Simulation summary

SiC0.667 glass (density 2.644 g/cm³)
functional: r²SCAN+rVV10
remark: a learned potential made the glass
elastic modulus: 218 GPa
average bond length d_avg: 2.020 Å
formation energy: 0.214 eV per atom
hydrostatic pressure: -6.8 GPa

Si–B–Na–O glass (15.1 at.% Si, 14.6 at.% B, 12.1 at.% Na and 58.2 at.% O)
functional: r²SCAN with HSE06's shift
remark: a learned potential made the glass
calculated Tauc gap: 6.58 eV
RI at 633 nm: 1.444

GeTeSe glass (atomic ratio Ge:Te:Se = 46:5:49)
functional: r²SCAN with HSE06's shift
remark: a learned potential made the glass; this method failed a lab check: Tauc gap, between like materials
calculated Tauc gap: 0.990 eV

amorphous Ge44As20Sb6S30
functional: r²SCAN with HSE06's shift
remark: a learned potential made the glass
RI at 1550 nm: 4.143